First-principles data

compound & space group & case & functional & remark & result \\
\hline
Rb$_{2}$CuAuC$_{4}$ & Pmmm & - & HSE06 & - & distance from carbon to the furthest atom in its first coordination sphere 1.241 Å \\
Ba$_{2}$AgCuAl$_{6}$ & R$\bar{3}$m & - & HSE06 & - & volume 23.8 Å^3/atom \\
HfZr2Ni & P4/mmm & - & r²SCAN & - & electronic density of states near the Fermi level (within about 0.2 eV) 0.925 states/eV per atom; average band velocity magnitude at E$_{F}$ 3.036 10⁵ m/s \\
Sr$_{4}$TeSe$_{3}$ & R$\bar{3}$m & - & RS-DDH+SOC & - & calculated lowest direct bandgap 3.408 eV \\
ordered Ba$_{0.5}$Sr$_{0.5}$HfO$_3$ & R3 & applied [0001]–[11-20] shear of +2.25% & HSE06+BSE & - & real part of the complex refractive index at 589 nm with excitonic effects 2.029 \\
Li$_{4}$Zn$_{4}$As$_{3}$P & Cm & - & MACE-MPA-0+D3(BJ) (machine-learned potential) & - & volume 15.9 Å^3/atom \\
SnSiC & P$\bar{3}$m1 & - & PBEsol & - & lowest zone-centre optic mode frequency (negative when imaginary) 71.61 cm⁻¹ \\
TaNbN2 & P-62m & - & PBEsol & without LO-TO splitting & highest Γ-point phonon frequency 620 cm⁻¹ \\